TaNbAsP in Pc, -1.6% biaxial strain in the (010) plane
functional: DFT-PBE
a-axis lattice constant: 4.738 Å
b-axis length: 4.856 Å
c-axis length: 6.165 Å
density: 9.632 g/cm3
mean nearest-neighbor separation: 2.530 Å
min. Ta–1NN distance: 2.524 Å